Task: estimate the DFT (PBEsol) result for Pu3Sn (space group P4mm).
Answer: magnetic moment per atom 0.00 μB per atom

Task: estimate the evGW0@r²SCAN result for tetragonal Br$_{2}$HK (space group I4/mcm) (+4.5% [001]/[100] shear strain).
Answer: calculated energy gap 7.28 eV

Q: What does DFT (PBEsol) give for tetragonal tungsten vanadium oxide (WV$_{2}$O$_{6}$) (space group P4$_{2}$/mnm)?
A: The magnetic moment per atom is 0.39 μB per atom.

Q: What does PET-OMat-S (machine-learned potential) give for tetragonal MgPb$_{2}$SeTe$_{2}$ (space group I4/mmm)?
A: The atomic volume is 31.8 A^3/atom.

Task: estimate the r2SCAN meta-GGA result for cubic tin zinc sulfide (Sn$_{3}$ZnS$_{4}$) (space group Pm$\bar{3}$m).
Answer: atomic volume 22.4 A^3/atom

Q: What does r2SCAN meta-GGA give for TaV2 (space group Cmmm)?
A: The cell parameter a is 4.401 angstrom, the b lattice parameter is 13.12 angstrom, the c is 3.115 angstrom, the density is 10.45 g/cm³, the nearest-neighbor distance averaged over all atoms is 2.621 angstrom and the shortest Ta–X distance (X in the first shell) is 2.677 angstrom.

Task: estimate the r2SCAN meta-GGA result for hexagonal zirconium ruthenium silicide (Zr$_{6}$RuSi$_{2}$) (space group P$\bar{6}$2m).
Answer: density 6.599 g/cm³, nearest-neighbor distance averaged over all atoms 2.776 angstrom, cell parameter a 7.579 angstrom, c 3.564 angstrom and ⟨d$_{NN}$⟩ (Si site, 9-fold coordination) 2.883 angstrom

Task: estimate the RPA@r²SCAN result for rhombohedral scandium indium selenide (Sc$_{2}$InSe) (space group R3m).
Answer: ΔH$_{f}$ -1.02 eV/atom

Task: estimate the r2SCAN meta-GGA result for monoclinic As$_{3}$Lu$_{6}$P$_{2}$Sb (space group Cm).
Answer: ⟨d$_{NN}$⟩ (Lu site, 6-fold coordination) 2.846 angstrom

Q: What does HSE06 hybrid DFT give for tetragonal cobalt selenide (CoSe) (space group I4/m)?
A: The DOS within ~0.2 eV of E$_{F}$ is 0.766 states/eV per atom.

Q: What does r²SCAN+rVV10 give for trigonal HgPb$_{5}$S$_{3}$Te$_{3}$ (space group P3m1)?
A: The atomic volume is 29.1 A^3/atom.

Q: What does r2SCAN meta-GGA give for tetragonal Br$_{4}$Cl$_{2}$Cs$_{2}$Ti (space group I4/mmm)?
A: The calculated direct band gap is 1.796 eV.

Q: What does DFT (PBEsol) give for orthorhombic magnesium nickel oxide (MgNi$_{2}$O$_{5}$) (space group Cmcm) (ferromagnetic)?
A: The DOS within ~0.4 eV of E$_{F}$ is 0.587 states/eV per atom, the spin polarization near E$_{F}$ is -23.50 % and the maximum site-projected spin moment is 0.595 Bohr magnetons.

Q: What does SevenNet-l3i5 (machine-learned potential) give for trigonal barium strontium scandium oxide (BaSrSc$_{4}$O$_{8}$) (space group P$\bar{3}$1m) (remark: without LO-TO splitting)?
A: The top zone-centre optical mode is 778 1/cm.

Task: estimate the r2SCAN meta-GGA result for monoclinic GaIn$_{3}$S$_{4}$Te$_{2}$ (space group Cm) (under an applied pressure of 1.5 GPa).
Answer: largest Te–ligand distance in the first coordination shell 2.764 angstrom and volume change -5.771 %

Task: estimate the DFT-LDA result for monoclinic rhodium copper fluoride (RhCuF$_{6}$) (space group Cm) (remark: doubtful: it includes the strain energy of another functional's geometry).
Answer: ΔH$_{f}$ -1.74 eV/atom

Q: What does DFT (PBEsol) give for Nb3VCr2Co2 (space group Pmm2)?
A: The atomic volume is 13.5 A^3/atom.

Q: What does HSE06 hybrid DFT give for rhombohedral Ge$_{3}$SSe$_{4}$Sn$_{2}$ (space group R3m)?
A: The calculated direct band gap is 0.511 eV.

Q: What does PET-OMat-S (machine-learned potential) give for Y2Hf3ZrRh6 (space group I4mm)?
A: The ΔH$_{f}$ is -0.86 eV/atom.

Q: What does rev-vdW-DF2 give for alpha-SeSn (+4.5% [100]/[001] shear strain)?
A: The effective mass of electrons is 0.16 mₑ.

Task: estimate the r²SCAN+rVV10 result for cubic intermetallic MnCuCoAl (space group F$\bar{4}$3m).
Answer: ΔH$_{f}$ -0.29 eV/atom

Q: What does r2SCAN meta-GGA give for hexagonal intermetallic SrZnSn (space group P$\bar{6}$m2)?
A: The density is 5.259 g/cm³, the nearest-neighbor distance averaged over all atoms is 2.934 angstrom, the cell parameter a is 4.544 angstrom, the c is 4.799 angstrom and the ⟨d$_{NN}$⟩ (Zn site, 3-fold coordination) is 2.623 angstrom.

Q: What does r2SCAN meta-GGA give for hexagonal hafnium zirconium nitride (HfZrN$_{2}$) (space group P$\bar{6}$m2) (initial structure: P$\bar{6}$m2)?
A: The atomic volume is 11.8 A^3/atom.

Q: What does DFT (PBEsol) give for tetragonal intermetallic Fe$_{3}$CoNi$_{12}$ (space group P4/mmm)?
A: The magnetic moment per atom is 1.10 μB per atom.